Computed values

Task: estimate the PBE result for HfV3Si4 (Pmm2) (+2% biaxial strain in the (100) plane).
Answer: electronic density of states near the Fermi level (within about 0.2 eV) 0.649 states/eV per atom, energy relative to the unstrained structure 0.696 meV/atom and mean biaxial stress (tension positive) 0.056 GPa

Task: estimate the PBE+D3(BJ) result for CdMgTe2 (P3m1) (-1.6% biaxial strain in the (0001) plane).
Answer: directionally averaged hole effective mass (harmonic mean) 0.303 m₀, energy relative to the unstrained structure 3.828 meV/atom and mean biaxial stress (tension positive) -1.083 GPa

Q: What does PBEsol give for In4As3Sb (Cm)?
A: The cell parameter a is 16.25 angstrom, the cell length b is 4.377 angstrom, the unit-cell edge length c is 7.571 angstrom, the calculated density is 5.615 g cm⁻³, the nearest-neighbor distance averaged over all atoms is 2.661 angstrom and the conventional unit cell angle β is 117.7 deg.

Task: estimate the r²SCAN result for SbInSe2Te (R3m) (remark: doubtful: it includes the strain energy of another functional's geometry).
Answer: enthalpy of formation -0.34 eV/atom

Task: estimate the LDA result for TiMoC2 (P3m1).
Answer: calculated band gap 0.00 eV

Q: What does rev-vdW-DF2 give for Mn2SeTe (P-6m2) (-1.6% biaxial strain in the (0001) plane) (remark: doubtful)?
A: The electronic density of states near the Fermi level (within about 0.2 eV) is 0.148 states/eV per atom.

Task: estimate the PW91 result for Co4CrTi (F-43m).
Answer: electronic density of states near the Fermi level (within about 0.2 eV) 1.343 states/eV per atom, spin polarisation in the vicinity of the Fermi level -24.95 % and largest local spin magnetic moment μ_spin 2.797 Bohr magnetons

Task: estimate the HSE06@PBE result for cubic ZrO2 (Fm-3m).
Answer: calculated band gap 5.47 eV
In the lab, it shows a band gap of 5.7 eV (cubic).